Calculations on an ordered monolayer of the phosphonic acid C7H9O3P (R-PO(OH)2 → RPO3H* + ½ H2, R = benzyl) on bare Pt(111) (3.75 molecules per nm², 1 per cell) with rev-vdW-DF2 (remark: this kind of calculation missed its lab check; includes a rearrangement of the surface) yield a monolayer thickness (from the uncoated surface's top atom to the molecules', not counting H) of 7.2 Å.
Calculations on an ordered monolayer of the phosphonic acid C11H25O3P (R-PO(OH)2 → RPO3H* + H*, R = undecyl, H* on a surface anion) on rutile TiO2, clean (110) surface (coverage 3.49 molecules nm⁻², 2 per surface cell) with rev-vdW-DF2 (remark: this kind of calculation missed its lab check; sensitive to the slab's thickness; protons moved, so the layer isn't quite the equation's product) yield a monolayer thickness (from the uncoated surface's top atom to the molecules', not counting H) of 10.9 Å.
With rev-vdW-DF2, we obtain for an ordered monolayer of C6H6O (R-OH → RO* + ½ H2, R = phenyl) on unfunctionalized RuAl(110) (coverage 3.99 molecules nm⁻², 2 per surface cell) (remark: this kind of calculation missed its lab check; r2SCAN+rVV10's magnetism here may be an artefact) a monolayer thickness (from the uncoated surface's top atom to the molecules', not counting H) of 4.4 Å.
With rev-vdW-DF2, we obtain for an ordered monolayer of the phosphonic acid C8H19O3P (R-PO(OH)2 → RPO3H* + H*, R = octyl, H* on a surface anion) on unfunctionalized MgO(100) (coverage 3.79 molecules nm⁻², 1 per surface cell) (remark: this kind of calculation missed its lab check) a monolayer thickness (from the uncoated surface's top atom to the molecules', not counting H) of 9.8 Å.